DFT results

1. NbAlN2 (space group P-3m1), +2.4% biaxial strain in the (0001) plane, other dimensions held: GGA-PBE average nearest-neighbor distance 2.132 Å, min. N–1NN distance 2.082 Å, distance from N to its farthest first-shell neighbor 2.283 Å
2. hexagonal NaBeAs (space group P6_3/mmc, No. 194), starting from the P63mc structure: GGA-PBEsol (remark: doubtful: it includes the strain energy of another functional's geometry) relative total energy (P63/mmc phase taken as zero) -0.07 meV per atom